Relaxed structures from a DFT study of AlH3 adsorbed on Al-terminated D023-ZrAl3(110)

They can include metastable forms and reference structures, such as a clean host or a free molecule. Learned potentials proposed many of the starting structures, and made any amorphous part.

A slab (Al67H3Zr18), relaxed in rev-vdW-DF2 with the first 48 atoms held:
88
Lattice="12.1265 0 0 -0.2084 12.1247 0 0 0 25" pbc="T T F"
Al 6.063 0 6
Al 0.993 1.01 6
Al 8.05 2.021 6
Al 2.979 3.031 6
Al 10.036 4.042 6
Al 4.966 5.052 6
Al -0.104 6.062 6
Al 6.952 7.073 6
Al 1.882 8.083 6
Al 8.938 9.094 6
Al 3.869 10.104 6
Al 10.925 11.114 6
Al 3.529 0.505 7.417
Zr 10.662 1.439 7.417
Zr 5.437 2.602 7.417
Al 0.444 3.537 7.417
Al 7.502 4.546 7.417
Zr 2.508 5.481 7.417
Zr 9.41 6.644 7.417
Al 4.416 7.579 7.417
Al 11.474 8.588 7.417
Zr 6.481 9.523 7.417
Zr 1.256 10.685 7.417
Al 8.389 11.62 7.417
Al 6.063 0 8.834
Al 0.993 1.01 8.834
Al 8.05 2.021 8.834
Al 2.979 3.031 8.834
Al 10.036 4.042 8.834
Al 4.966 5.052 8.834
Al -0.104 6.062 8.834
Al 6.952 7.073 8.834
Al 1.882 8.083 8.834
Al 8.938 9.094 8.834
Al 3.869 10.104 8.834
Al 10.925 11.114 8.834
Zr 3.451 0.581 10.25
Al 10.584 1.516 10.25
Al 5.515 2.525 10.25
Zr 0.522 3.46 10.25
Zr 7.423 4.623 10.25
Al 2.43 5.558 10.25
Al 9.488 6.567 10.25
Zr 4.495 7.502 10.25
Zr 11.396 8.665 10.25
Al 6.403 9.599 10.25
Al 1.334 10.608 10.25
Zr 8.467 11.543 10.25
Al 6.066 0.004 11.581
Al 8.046 2.019 11.581
Al 10.034 4.04 11.573
Al -0.104 6.063 11.608
Al 1.881 8.083 11.608
Al 3.87 10.106 11.573
Al 1.005 1.023 11.714
Al 2.965 3.019 11.713
Al 4.977 5.067 11.713
Al 6.939 7.061 11.715
Al 8.957 9.102 11.72
Al 10.917 11.096 11.72
Zr 10.649 1.433 13.044
Zr 2.49 5.499 13.033
Zr 9.406 6.626 13.046
Zr 6.487 9.536 13.044
Zr 1.274 10.689 13.046
Zr 5.428 2.611 13.062
Al 3.462 0.578 13.417
Al 0.477 3.486 13.363
Al 7.427 4.612 13.417
Al 4.469 7.546 13.363
Al 11.469 8.593 13.415
Al 8.464 11.546 13.439
Al 6.072 0.009 14.234
Al 8.04 2.011 14.234
Al 9.996 4.013 14.218
Al 3.897 10.144 14.217
Al 11.942 5.995 14.354
Al 1.948 8.163 14.354
Al 0.996 1.031 14.537
Al 2.962 3.044 14.537
Al 4.953 5.069 14.537
Al 6.931 7.069 14.537
Al 8.977 9.084 14.539
Al 10.935 11.076 14.539
Al 2.029 5.95 15.86
H 0.25 5.966 16.041
H 1.982 7.73 16.04
H 2.526 5.466 17.299

A slab (Al67H3Zr18), relaxed in rev-vdW-DF2 with the first 48 atoms held:
88
Lattice="12.1265 0 0 -0.2084 12.1247 0 0 0 25" pbc="T T F"
Al 6.063 0 6
Al 0.993 1.01 6
Al 8.05 2.021 6
Al 2.979 3.031 6
Al 10.036 4.042 6
Al 4.966 5.052 6
Al -0.104 6.062 6
Al 6.952 7.073 6
Al 1.882 8.083 6
Al 8.938 9.094 6
Al 3.869 10.104 6
Al 10.925 11.114 6
Al 3.529 0.505 7.417
Zr 10.662 1.439 7.417
Zr 5.437 2.602 7.417
Al 0.444 3.537 7.417
Al 7.502 4.546 7.417
Zr 2.508 5.481 7.417
Zr 9.41 6.644 7.417
Al 4.416 7.579 7.417
Al 11.474 8.588 7.417
Zr 6.481 9.523 7.417
Zr 1.256 10.685 7.417
Al 8.389 11.62 7.417
Al 6.063 0 8.834
Al 0.993 1.01 8.834
Al 8.05 2.021 8.834
Al 2.979 3.031 8.834
Al 10.036 4.042 8.834
Al 4.966 5.052 8.834
Al -0.104 6.062 8.834
Al 6.952 7.073 8.834
Al 1.882 8.083 8.834
Al 8.938 9.094 8.834
Al 3.869 10.104 8.834
Al 10.925 11.114 8.834
Zr 3.451 0.581 10.25
Al 10.584 1.516 10.25
Al 5.515 2.525 10.25
Zr 0.522 3.46 10.25
Zr 7.423 4.623 10.25
Al 2.43 5.558 10.25
Al 9.488 6.567 10.25
Zr 4.495 7.502 10.25
Zr 11.396 8.665 10.25
Al 6.403 9.599 10.25
Al 1.334 10.608 10.25
Zr 8.467 11.543 10.25
Al 6.066 0.002 11.586
Al 8.048 2.018 11.586
Al 10.04 4.041 11.588
Al -0.102 6.065 11.573
Al 1.881 8.081 11.574
Al 3.869 10.099 11.588
Al 0.993 1.007 11.698
Al 2.967 3.021 11.711
Al 4.977 5.065 11.711
Al 6.955 7.074 11.698
Al 8.958 9.111 11.724
Al 10.908 11.095 11.724
Zr 10.642 1.443 13.042
Zr 9.433 6.633 13.048
Zr 6.477 9.543 13.042
Zr 1.267 10.662 13.048
Zr 5.434 2.605 13.061
Zr 2.509 5.48 13.062
Al 3.472 0.543 13.413
Al 0.528 3.442 13.388
Al 7.462 4.603 13.414
Al 4.512 7.496 13.388
Al 11.423 8.638 13.432
Al 8.452 11.558 13.41
Al 6.064 0.011 14.241
Al 8.039 2.02 14.241
Al 10.05 4.033 14.24
Al -0.097 6.034 14.217
Al 1.909 8.076 14.218
Al 3.877 10.091 14.24
Al 0.976 0.983 14.489
Al 6.979 7.091 14.489
Al 8.955 9.108 14.542
Al 10.91 11.098 14.542
Al 3.003 2.965 14.625
Al 5.033 5.028 14.626
Al 2.755 5.24 15.964
H 2.794 3.465 16.279
H 4.529 5.23 16.28
H 2.104 5.877 17.273

A slab (Al67H3Zr18), relaxed in rev-vdW-DF2 with the first 48 atoms held:
88
Lattice="12.1265 0 0 -0.2084 12.1247 0 0 0 25" pbc="T T F"
Al 6.063 0 6
Al 0.993 1.01 6
Al 8.05 2.021 6
Al 2.979 3.031 6
Al 10.036 4.042 6
Al 4.966 5.052 6
Al -0.104 6.062 6
Al 6.952 7.073 6
Al 1.882 8.083 6
Al 8.938 9.094 6
Al 3.869 10.104 6
Al 10.925 11.114 6
Al 3.529 0.505 7.417
Zr 10.662 1.439 7.417
Zr 5.437 2.602 7.417
Al 0.444 3.537 7.417
Al 7.502 4.546 7.417
Zr 2.508 5.481 7.417
Zr 9.41 6.644 7.417
Al 4.416 7.579 7.417
Al 11.474 8.588 7.417
Zr 6.481 9.523 7.417
Zr 1.256 10.685 7.417
Al 8.389 11.62 7.417
Al 6.063 0 8.834
Al 0.993 1.01 8.834
Al 8.05 2.021 8.834
Al 2.979 3.031 8.834
Al 10.036 4.042 8.834
Al 4.966 5.052 8.834
Al -0.104 6.062 8.834
Al 6.952 7.073 8.834
Al 1.882 8.083 8.834
Al 8.938 9.094 8.834
Al 3.869 10.104 8.834
Al 10.925 11.114 8.834
Zr 3.451 0.581 10.25
Al 10.584 1.516 10.25
Al 5.515 2.525 10.25
Zr 0.522 3.46 10.25
Zr 7.423 4.623 10.25
Al 2.43 5.558 10.25
Al 9.488 6.567 10.25
Zr 4.495 7.502 10.25
Zr 11.396 8.665 10.25
Al 6.403 9.599 10.25
Al 1.334 10.608 10.25
Zr 8.467 11.543 10.25
Al 8.045 2.021 11.573
Al 10.035 4.047 11.584
Al 12.015 6.056 11.587
Al 1.88 8.081 11.587
Al 3.864 10.102 11.568
Al 5.856 12.12 11.623
Al 1.015 1.028 11.723
Al 2.974 3.011 11.728
Al 4.977 5.055 11.716
Al 6.944 7.051 11.711
Al 8.951 9.109 11.715
Al 10.926 11.117 11.692
Zr 10.661 1.464 13.037
Zr 2.489 5.481 13.044
Zr 6.451 9.514 13.001
Zr 5.459 2.584 13.064
Zr 9.4 6.658 13.087
Zr 1.265 10.676 13.055
Al 8.439 11.567 13.302
Al 0.513 3.475 13.421
Al 7.439 4.608 13.409
Al 4.472 7.489 13.364
Al 3.502 0.538 13.46
Al 11.401 8.67 13.461
Al 8.074 2.05 14.218
Al 10.044 4.062 14.237
Al -0.105 6.068 14.244
Al 1.887 8.074 14.237
Al 3.869 10.057 14.207
Al 6.131 0.007 14.397
Al 1.011 1.026 14.544
Al 2.979 3.012 14.546
Al 4.968 5.051 14.53
Al 6.938 7.066 14.518
Al 10.921 11.155 14.483
Al 8.896 9.124 14.663
Al 6.59 9.915 15.851
H 6.374 11.678 16.051
H 8.362 9.699 16.229
H 5.889 9.327 17.16
